Simulation summary

Calculations on Al6Se5S (P3m1) (1 GPa) with TASK (remark: doubtful) yield a mean electron effective mass of 0.52 electron masses.